Calculated properties

GGA-PBEsol gives Hf4CB3 (#221) a cell volume per atom of 13.3 A^3/atom.
WC predicts that NaMgSb (#216) has a formation energy per atom of -0.46 eV atom⁻¹.